DFT results

1. rhombohedral K2CdSnI6 (space group R3): PET-OMAD-S (machine-learned potential) modulus of rigidity (Hill average) 6.22 GPa, isotropic Young's modulus in the Voigt–Reuss–Hill (VRH) scheme 16.86 GPa, elastic modulus C11 29.72 GPa, elastic modulus C12 17.06 GPa, elastic modulus C13 14.22 GPa, elastic modulus C33 24.95 GPa
2. orthorhombic CuHg2InS4 (space group Pmn21): r²SCAN atomic volume 24 Å³ per atom
3. Sb4TeSe3Cl4 (space group P3m1), -1.6% biaxial strain in the (0001) plane: r2SCAN+D3(BJ) atomic volume 29 Å³ per atom
4. rhombohedral Sn3GeSe4 (space group R3m), +1% uniaxial strain along [0001]: r²SCAN atomic volume 27 Å³ per atom